First-principles data

| formula | symmetry | system | theory | mean outward shift of the defect site's first shell of neighbours [Å] | largest shift of a host atom [Å] |
|---|---|---|---|---|---|
| Mo2 S1 Se1 Te2 | P3m1 | neutral Se antisite on the Te site (site 2 of 2), 24-atom host supercell | PBE+D3(BJ) | -0.034 | 0.034 |
| Ge3 N8 Si3 | Pm | neutral missing N atom (site 3 of 8), 28-atom host supercell | PBEsol | -0.081 | 0.153 |
| CoSb3 | Im-3 | neutral Sb vacancy, 32-atom cell | r2SCAN | 0.059 | 0.378 |
| hexagonal Na3Bi | P63/mmc | neutral missing Na atom, 24-atom host supercell | r2SCAN | -0.112 | 0.671 |